gaseous ZrCl(NH2)⁺, cation of: amidochlorozirconium | ωB97M-V//ωB97X-D3(BJ) | spin multiplicity of the ground state 2
SiMe2(NMe2)2 adsorbed on bare Ni(111), undissociated, 1.20 molecules/nm² | vdW-DF2 (remark: the same calculation in r2SCAN+rVV10 missed its lab check) | adsorption energy, negative when adsorption is favourable -0.69 eV
gaseous Ta(NtBu)(NEt2)3, name: (tert-butylimido)tris(diethylamido)tantalum (TBTDET) | PBE0-D3(BJ)//ωB97X-D3(BJ) (remark: not checked against measurements) | ionization energy without geometry relaxation 6.84 eV | adiabatic ionisation potential (AIP) 6.66 eV
Al(CH3)2Cl(ads) + TiBr4(ads) → Al(CH3)2BrCl(ads) + TiBr3(ads) on Al-terminated γ-TiAl(110) | optB88-vdW//rev-vdW-DF2 (remark: this method puts whole depositions too far uphill) | reaction energy with each species adsorbed separately 0.25 eV
the aqueous cleavage of the In-N bond of In(OH)2(H2O)-NH2 (a cluster model of InN) by HCl, 3 further explicit waters, etchant at 1 mol/L, its parts already together, a path on which the metal first binds the new group | ωB97M-V/SMD//B3LYP-D4 (remark: this method missed its lab check; the metal has fewer neighbors than in many solids, so may react far more easily than its film; the metal may hold too few waters; ωB97M-V's barriers on metals are below measured ones) | in vacuo electronic energy contribution to the free energy of activation at 25 °C 32.4 kJ mol⁻¹ | continuum solvation correction ΔΔG_solv to the free-energy barrier at 25 °C 20.5 kJ mol⁻¹ | ΔZPE‡ at 25 °C -4.5 kJ mol⁻¹ | thermal enthalpy contribution to ΔG‡ at 25 °C -0.8 kJ mol⁻¹ | entropy term (-TΔS) of the free energy barrier at 25 °C 0.2 kJ mol⁻¹
hydroxylated α-cristobalite SiO2(101) with 4.9 single silanols per nm², reaction O-H* + SiCl4 → O-SiCl3* + HCl (first ligand exchange), cell cross-section 1.63 nm² parallel to the surface | HSE06-D3(BJ)//r2SCAN+rVV10 (remark: not checked against measurements) | adsorption energy of the reactant before it reacts (negative values mean binding) -0.49 eV | reaction energy from separated reactants to separated products -0.56 eV | pre-desorption reaction energy, from separated reactants to adsorbed products -1.02 eV | desorption energy E_des (gaseous product) 0.46 eV
threefold-coordinated Si atom bonded to two Si and one O, close to the interface of HfO2/SiO2 on Si(001), 0.6 Å into the Si from interface 1, the upper (001) face of Si against SiO2, total charge 0, reaction: Si• + H2 → Si-H + H | HSE06 + transition-state theory with a kT/h prefactor (remark: one path at one site in one model; the released atom ends up bonded, not free; this method missed its lab check) | order of magnitude, log10(k/s⁻¹), of the forward rate with zero-point vibrational energy correction at 125 °C -0.9 | order of magnitude, log10(k/s⁻¹), of the forward rate with zero-point vibrational energy correction at 400 °C 5.0 | log10(k_reverse [s⁻¹]) at 125 °C, incl. ZPE 5.5 | log10(k_reverse [s⁻¹]) at 400 °C, incl. ZPE 8.8
gaseous HNCO, name: isocyanic acid | binary-encounter-Bethe (BEB) theory on Hartree-Fock orbitals with an ωB97M-V threshold (remark: not checked against measurements) | electron-impact TICS at 12 eV 0.0210 Å² | electron-impact TICS at 15 eV 0.322 Å² | electron-impact TICS at 20 eV 0.987 Å² | electron-impact TICS at 30 eV 2.42 Å² | electron-impact TICS at 50 eV 3.88 Å² | electron-impact TICS at 70 eV 4.40 Å²
2L H-MoTe2 (parallel, AbA BcB → AbA CaC sliding), -4% in-plane biaxial strain, sites labeled bottom to top, uppercase for anions and lowercase for cations | rev-vdW-DF2 (remark: not checked against measurements) | lattice parameter fixed to that of the isolated monolayer at the same strain 3.382 Å | change in the electrostatic potential rise from the vacuum below to the vacuum above 71.2 mV | reversible 2D polarisation P⊥ (half the absolute change in perpendicular dipole moment per unit area) 0.315 pC/m | monolayer 2D elastic constant C11 122.6 N/m | monolayer 2D elastic constant C12 24.5 N/m
gaseous SiH(OEt)⁻, doublet, anion of: ethoxohydridosilicon | ωB97X-D3(BJ) | zero-point energy EZP 2.078 eV
amorphous Ta2O5 surface with an OH density of 4.7 nm⁻², aniline adsorbed, cell footprint 1.27 nm² | transition-state theory on ωB97M-V//r2SCAN+rVV10 (remark: not checked against measurements; one patch of a glass that a learned potential made; the slab has a lower form) | Arrhenius desorption activation energy of the intact molecule at 250 °C 1.45 eV | log10(k_des/s⁻¹) for molecular desorption at 150 °C 0.7 | log10(k_des/s⁻¹) for molecular desorption at 250 °C 4.0 | log10(k_des/s⁻¹) for molecular desorption at 350 °C 6.3 | log10(k_des/s⁻¹) for molecular desorption at 450 °C 7.8
bare NiAl(110) surface, N atom (in C6H18N3Si; bonded to 2 C and Si, and to Al of the surface; one of 2 alike) of reacted SiH(NMe2)3 (split into C6H18N3Si (on Al and Ni) and H (on Ni)), θ = 1.08 nm⁻² | r2SCAN ΔSCF on r2SCAN+rVV10 geometries (remark: not checked against measurements; other products may be lower; the hole is probably overscreened in this small cell) | chemical shift ΔEb of the N 1s core level, vacuum-referenced by adding the adsorbate-free surface's work function, relative to N bound to 2 C and Si in an isolated HSi(NMe2)3 molecule 0.39 eV | final-state (screening) part of the N 1s shift (relative to N bonded to 2 C and Si in gaseous SiH(NMe2)3, after adding the adsorbate-free surface's work function) -2.37 eV
CuAu-type MgIn, r²SCAN geometry | r2SCAN + SOC + Boltzmann transport with a constant mean free path (remark: not checked against measurements) | transverse orbital magnetoresistance ratio averaged over three axes for field times mean free path of 100 T nm 0.94 % | transverse orbital magnetoresistance ratio averaged over three axes for field times mean free path of 1000 T nm 24 % | orbital magnetoresistance with field parallel to current (average of three axes, B times mean free path = 100 T nm) 0.28 % | orbital magnetoresistance with field parallel to current (average of three axes, B times mean free path = 1000 T nm) 5.4 %
oxidative addition reaction Ru(C6H6) + CH3OH → RuH(C6H6)(CH3O) in the gas phase | PW6B95-D3(BJ)//ωB97X-D3(BJ) (ωB97X-V for some structures) (remark: the same calculation in ωB97M-V missed its lab check on activation energies) | enthalpy of activation at 298 K (triplet pathway, from separated reactants) 34.8 kJ mol⁻¹
gas-phase dissociation AlMe(NCO)⁻ → Al(NCO)⁻ + CH3 | ωB97M-V//ωB97X-D3(BJ) (remark: not checked against measurements) | ΔE_diss(0 K) 2.91 eV
conversion of H2O + SiF3(OGe(OH)3) to SiF3(OH) + Ge(OH)4 in water, purely implicit solvation in pure water, undissociated molecules at 1 M | DLPNO-CCSD(T)/CBS//B3LYP-D4 plus ωB97M-V/SMD solvation (remark: checked against only a few measurements) | ΔG_rxn at 25 °C -3.6 kJ mol⁻¹
gas-phase reaction InF3 + H2S → InF2(SH) + HF | CCSD(T)//PBE0-D3(BJ) (remark: not checked against measurements) | enthalpy of reaction at 298 K -53.2 kJ mol⁻¹
α-Al2O3 in R-3c, nearest-neighbor V_O–C_Al pair, charge +3, atom: C with 3 O at 1.29 to 1.30 Å, part of the defect | r2SCAN ΔSCF (remark: such values missed their lab check) | C 1s initial-state CLS vs. C_Al (q = +1) 0.50 eV
zinc blende AlAs in F-43m, N_i, chemical potentials referenced to the elemental phases | r2SCAN with HSE06 band edges (remark: a lower state may be missing; not checked against measurements) | defect formation enthalpy with the Fermi energy at midgap 1.90 eV | thermodynamically stable charge state at EF = E_VBM + Eg/2 0.00 e
Si32P4O74 model of phosphosilicate glass with one phosphorus atom per eight silicon atoms, reaction Si-O + NH3 → Si-NH2 + H-O of one molecule with one Si-O bond, one bond chosen as representative, 1.6 Å long, coordination 4 O at the attacked Si and 2 Si at the leaving O, angle at that O 161° | PBE0-D3(BJ) on r2SCAN+rVV10 geometries (remark: the glass is a bond-switching model) | theoretical Γ-point band gap of the cell before the molecule is introduced 7.93 eV | theoretical zone-centre energy gap of the cell before the neighbouring molecule reacts 6.26 eV
gas-phase ion-pair formation e⁻ + ZnMe2(NCMe) → ZnMe(NCMe)⁺ + CH3⁻ + e⁻, NCMe: acetonitrile | PBE0-D3(BJ)//ωB97X-D3(BJ) (remark: not checked against measurements) | thermodynamic energy threshold E_thr at 0 K 7.89 eV
InGaZnO4 in the R3m structure with 11.1% Ge occupancy of the In positions (dopant density 1.4×10²¹ cm⁻³), crystalline, Ga and Zn in distinct layers, ordered neutral dopants, lattice constants fixed at pristine r2SCAN values, SOC neglected | HSE06 on r2SCAN geometries (remark: this method missed its lab check) | theoretical doped-minus-undoped band gap difference using the host-like band edges -0.315 eV
(31-44) twin-matrix interface in HCP ruthenium | r2SCAN + Landauer transport (remark: this method missed its lab check) | Sharvin-corrected specific resistance 0.604 fΩ m² | average reflection probability R 50.1 % | Landauer conductance per unit cross-sectional area 0.8291 ×10¹⁵ S/m²
freestanding (100)-oriented ZrO2 thin film 6 cation layers thick, cut from the ferroelectric orthorhombic Pca2_1 phase, c as the polar axis, uptake of 1 HF per surface in a 26 Å² cell | one-shot HSE06 on r2SCAN+rVV10 orbitals and geometries (remark: not checked against measurements; sensitive to the arrangement of H; the k-mesh can miss a band edge) | bulk-referenced electron affinity (average of the two surfaces) 3.13 eV
gas-phase dissociation SnMe3(OSiMe3) → SnMe2(OSiMe3) + CH3 | B2GP-PLYP-D3(BJ)//ωB97X-D3(BJ) (remark: not checked against measurements) | 0 K bond dissociation energy 2.90 eV
the reaction AlF* + H* → Al* + HF* on Al/Rh-terminated RhAl(110) | rev-vdW-DF2 (remark: this method puts whole depositions too far uphill) | reaction energy with each species adsorbed separately 2.49 eV
single Zr atom on free-standing ML 1H-NbS2 with one empty S column | RPBE on rev-vdW-DF2 geometries (remark: the same calculation in r2SCAN+rVV10 missed its lab check; a lower state that displaces an atom of the sheet isn't counted) | adsorption energy at the most stable site, relative to the isolated atom (positive = bound) 6.62 eV | relative energy of the deepest site (zero: adatom on pristine sheet) 0.49 eV
non-crystalline Ga-Zn oxide of metal composition Ga:Zn = 2:1, Ga atom (bonded to 4 O; 3.37 Å from the defect) at an O vacancy holding one H (charge +1; as H on metal; the missing O was bonded to 2 Ga and 1 Zn; nearest metals Ga at 1.8 Å, Zn at 2.2 Å, Ga at 2.8 Å, Ga at 3.1 Å and Ga at 3.3 Å) | LAK on r2SCAN geometries (remark: such values missed their lab check; a learned potential made the glass) | C_Q(⁷¹Ga) -13.2 MHz
metathesis reaction IrF6 + Al(CH3)2Cl → IrClF5 + Al(CH3)2F in the gas phase | r2SCAN-D4//ωB97X-D3(BJ) (remark: not checked against measurements; strong spin-orbit coupling is left out) | ΔH_rxn at 298 K -56.1 kJ mol⁻¹
cubic Ag in Fm-3m, B step edge (close-packed, triangular microfacet) on the (111) face, no reconstruction, monolayer-high, from the (775) vicinal surface with 15.7 Å wide terraces | DFT-PBEsol | relaxation-induced lowering of the step energy E_step per repeat unit along the edge 39 meV | number of missing neighbors within 3.44 Å per step period, in excess of those of the terraces 2 | periodicity L along the step direction 2.87 Å | height difference between adjacent terraces 2.34 Å
gas-phase dissociative electron attachment e⁻ + La(vinyl)Cl2 → LaCl2⁻ + C2H3 | ωB97M-V//ωB97X-D3(BJ) (remark: not checked against measurements) | thermodynamic energy threshold E_thr at 0 K 2.27 eV
non-defective Al–O bond near the a-Al2O3/In2O3(001) (bixbyite) interface, 0.4 Å into the amorphous Al2O3 from interface 1, total charge 0, reaction: Al-O + H2O → Al-OH + H-O | HISS (remark: one path at one site in one model; the bonds that change differ from those named; an end point may not be fully relaxed; not checked against measurements) | backward barrier 0.90 eV